Q: What does HSE06 give for uranyl chloride (space group Pnma)?
A: The calculated band gap is 3.5 eV.

Task: estimate the r2SCAN+rVV10 result for CsOH·2H2O (space group I4mm).
Answer: net magnetic moment 0.0 μB/atom